[r2SCAN molecular dynamics] H-terminated Si(110) (one H per surface Si atom), recoil ejection of H from the surface, θ = 50° from the outward normal, φ random over open azimuths, highest atom H bound to the surface by 1 H-Si bond, ER = 4.133 eV, 1.25 nm² cell, T = 0 K, one trajectory: kinetic energy of the H along the normal (at 3.42 fs) = 0.77 eV, kinetic energy of the H along the normal (at 10.81 fs) = 0.06 eV, kinetic energy of the H along the normal (at 30.18 fs) = 0.04 eV, kinetic energy of the H along the normal (at 50.49 fs) = 0.02 eV, kinetic energy of the H along the normal (at 79.04 fs) = 0.01 eV